Computed values

According to DFT (r2SCAN), Pt-site Au (Au_{Pt}) in PtHgIn (#131) (25% Au doping) (remark: doubtful: the k-mesh, or the interpolation on it, may be too coarse) has a density of states N(E) averaged over approximately E_F ± 0.4 eV of 0.364 states/eV per atom. According to PET-OMAD-S (machine-learned potential), a (101) slab of argutite (germania) (t_film = 7.3 Å) has a surface formation energy of 1.63 J m⁻². According to DFT-PBEsol, Pd-site Li (Li_{Pd}) in AuCu3-type LuPd3 (1/24 substitution) (remark: doubtful) has a density of states N(E) averaged over approximately E_F ± 0.4 eV of 0.392 states/eV per atom. According to DFT-PBE, the B27 titanium monosilicide (100) surface (t_film = 9.7 Å) (remark: doubtful: it includes the strain energy of another functional's geometry) has a surface formation energy of 2.37 J m⁻². According to DFT-PBEsol, a neutral Na vacancy defect (Vac_{Na}) in NaSb2 (#227) (48-atom host supercell) (remark: doubtful) has a density of states N(E) averaged over approximately E_F ± 0.4 eV of 0.238 states/eV per atom. According to AM05, neutral Li in an interstitial position (Li_{i}) in InGaS3 (#155) (vs. pure elements, 30 atoms/cell) (remark: doubtful: it includes the strain energy of another functional's geometry) has a ΔE_f of -1.02 eV. According to DFT-PBEsol, the silver sulphide (010) surface (#63) (t_film = 6.9 Å) has a conduction band minimum below the vacuum level of 4.24 eV. Experimentally, Ag2S (P21/c) has an electron affinity of 3.66 eV. According to r2SCAN+rVV10, an ultrathin sheet of cadmium iodide (#160) (1 monolayer) (remark: doubtful: it includes the strain energy of another functional's geometry) has a ΔH_f of -0.90 eV atom⁻¹.